{"formula": "0.25 ML O(hcp)/Ru(0001)-(2×2)", "case": "surface Ru atom (bonded to O and 9 Ru, and to C of the adsorbate; 1.0 Å below the adsorbate-free surface's top heavy atom) beside intact adsorbed AlMe3, adsorption density 0.99 nm⁻²", "xc": "r2SCAN ΔSCF on r2SCAN+rVV10 geometries", "remark": "its lab check passed, but had no case like this; partly dissociated, with a bond stretched by over 18%; at best metastable, as a reacted form is lower", "Ru 3d5/2 binding energy (referenced to the Fermi level, calibrated to one measured line) [eV]": 280.08, "ruthenium 3d5/2 core-electron binding energy shift (ΔCEBE) from the same level in the substrate [eV]": 0.09, "Ru 3d5/2 initial-state shift vs. the substrate line [eV]": 0.06, "Ru 3d5/2 XPS shift due to final-state effects, measured from the substrate's own peak [eV]": 0.03}